vanadium sulfide VS3 (space group P2_1/m), at T = 300 K by r²SCAN+rVV10 -> a-axis lattice thermal conductivity of a single 100 nm grain 6.9 W/(m K), b-axis κph within one 100 nm crystallite 9.1 W/(m K), intragranular κ_lat along the c axis (grain size 100 nm) 0.75 W/(m K)
nickel aluminum sulfide NiAlS2 (space group I2_12_12_1), at T = 300 K by DFT-r2SCAN -> a-axis lattice thermal conductivity of a single 100 nm grain 2.4 W/(m K), b-axis κph within one 100 nm crystallite 2.2 W/(m K), intragranular κ_lat along the c axis (grain size 100 nm) 2.2 W/(m K)